compound & symmetry & functional & energy offset between the first and second valence bands [eV] \\
\hline
Rb$_{2}$BeGeBr$_{6}$ & R3 & r2SCAN+rVV10 & 0.87 \\
Na$_{2}$NiS$_{2}$ & Cmc2$_{1}$ & DFT (r2SCAN) & 0.00 \\
Cs$_{3}$PdCl$_{5}$ & P4/mbm & r2SCAN+rVV10 & 0.00 \\
TlAgMoO$_{4}$ & P2$_{1}$/m & DFT (r2SCAN) & 0.13 \\
MgHfN2 & I41/amd & DFT (r2SCAN) & 0.00 \\
YHBrCl & P-6m2 & r2SCAN+rVV10 & 0.40 \\
InAlTe$_{3}$ & Cc & r2SCAN+rVV10 & 0.11 \\
CdZnGe2P4 & I-4 & DFT (r2SCAN) & 0.01 \\
KHS$_{3}$ & P2$_{1}$ & DFT (r2SCAN) & 0.11 \\
C$_{6}$H$_{8}$N$_{2}$OS & P2$_{1}$/c & r2SCAN+rVV10 & 0.00 \\
CsRbMoO$_{4}$ & P2$_{1}$/m & DFT (r2SCAN) & 0.00 \\
ordered Cs$_{0.5}$K$_{0.5}$CuI$_{2}$ & I222 & r2SCAN+rVV10 & 0.19 \\
NaBi(CO$_{3}$)$_{2}$ & C2/c & DFT (r2SCAN) & 0.05 \\
Sr$_{4}$CdF$_{10}$ & I4/m & DFT (r2SCAN) & 0.00 \\
Sr$_{2}$CaTeO$_{6}$ & Fm-3m & DFT (r2SCAN) & 0.00 \\
MgSO$_{4}$·5H$_{2}$O & P-1 & r2SCAN+rVV10 & 0.00 \\
ZnTl$_{2}$GeS$_{4}$ & I-42m & r2SCAN+rVV10 & 0.83 \\
FrNH$_{2}$ & P2$_{1}$/m & DFT (r2SCAN) & 0.00 \\
LuGeTe$_{3}$ & P-31m & r2SCAN+rVV10 & 0.00 \\
Tm2S3 & P21/m & DFT (r2SCAN) & 0.36 \\
CsTlPbF6 & P312 & DFT (r2SCAN) & 1.26 \\
C$_{9}$H$_{16}$O$_{5}$S & P2$_{1}$ & r2SCAN+rVV10 & 0.00 \\
USm$_{6}$S$_{12}$ & R-3 & r2SCAN+rVV10 & 0.00 \\
TmCdInCl6 & P-31c & r2SCAN+rVV10 & 0.36 \\